DFT results

When arsenious oxide (As2O3) in P6/mmm, no. 191 is calculated with vdW-DF3-opt2, the theoretical band gap is 3.05 eV. Experimentally, As2O3 (phase not stated) has a band gap of 4.0 eV.